CsHAs₂O₆ (space group No. 82)
functional: r²SCAN
density ρ: 2.84 g/cm3
E_hull (compound itself excluded from the hull): 93 meV per atom
cohesive energy (E_coh): 3.95 eV/atom

NaSr₄As₂Te (space group No. 140)
functional: PBE
density ρ: 4.03 g/cm3
cohesive energy (E_coh): 3.03 eV/atom
total density of states (TDOS) at E_F: 0.11 per eV per atom

potassium copper sulfide (K₂Cu₄S₃) (space group No. 193)
functional: r²SCAN+rVV10
density ρ: 3.65 g/cm3
E_hull (compound itself excluded from the hull): 161 meV per atom
cohesive energy (E_coh): 3.60 eV/atom

potassium antimonide (KSb) (space group No. 14)
functional: PBE
density ρ: 3.36 g/cm3
E_hull (compound itself excluded from the hull): -34 meV per atom
cohesive energy (E_coh): 2.23 eV/atom
experimental value: density 3.52 g/cm³ (X-ray)

Ac2VTcO6 (space group R-3)
functional: r²SCAN
density ρ: 8.96 g/cm3
cohesive energy (E_coh): 6.45 eV/atom

Ca3Y2Hf3O12 (space group P1)
functional: r²SCAN
density ρ: 6.53 g/cm3
E_hull (compound itself excluded from the hull): 33 meV per atom
cohesive energy (E_coh): 7.06 eV/atom

sodium niobium boride (NaNbB₄) (space group No. 191)
functional: PBE
density ρ: 4.23 g/cm3
E_hull (compound itself excluded from the hull): 15 meV per atom
cohesive energy (E_coh): 5.88 eV/atom
total density of states (TDOS) at E_F: 0.06 per eV per atom

LiB₃O₅ (space group No. 1)
functional: r²SCAN
density ρ: 2.73 g/cm3
cohesive energy (E_coh): 6.33 eV/atom
experimental value: LiB3O5 (Pna21): density 2.4 g/cm³ (single crystal)

intermetallic Th₄Ni₃Ir (space group No. 6), no spin
functional: r²SCAN
density ρ: 12.23 g/cm3
cohesive energy (E_coh): 6.16 eV/atom
total density of states (TDOS) at E_F: 0.853 per eV per atom

intermetallic LuIrBe (space group No. 129)
functional: r²SCAN
density ρ: 12.82 g/cm3
E_hull (compound itself excluded from the hull): 5 meV per atom
cohesive energy (E_coh): 5.85 eV/atom
total density of states (TDOS) at E_F: 0.44 per eV per atom

iron cobalt phosphide (Fe₃CoP₂) (space group No. 26)
functional: r²SCAN
density ρ: 7.29 g/cm3
E_hull (compound itself excluded from the hull): 4 meV per atom
cohesive energy (E_coh): 4.62 eV/atom
total density of states (TDOS) at E_F: 0.32 per eV per atom

CdSi4P4Cl2 (space group P312)
functional: r²SCAN+rVV10
density ρ: 2.84 g/cm3
E_hull (compound itself excluded from the hull): 16 meV per atom
cohesive energy (E_coh): 3.90 eV/atom

NaCl-type HfC
functional: PBE
density ρ: 12.58 g/cm3
cohesive energy (E_coh): 8.06 eV/atom
total density of states (TDOS) at E_F: 0.14 per eV per atom
experimental value: density 12.7 g/cm³ (face-centred cubic, theoretical density), cohesive energy 1510 kJ/mol (B1)

potassium cobalt oxide (K₂Co₃O₆) (space group No. 1)
functional: r²SCAN+U+rVV10
density ρ: 3.97 g/cm3

Fe₂NBr (space group No. 33)
functional: r²SCAN+rVV10
density ρ: 5.16 g/cm3

calcium manganese oxide (Ca₂Mn₃O₈) (space group No. 166)
functional: r²SCAN
density ρ: 4.12 g/cm3
E_hull (compound itself excluded from the hull): 38 meV per atom
cohesive energy (E_coh): 5.30 eV/atom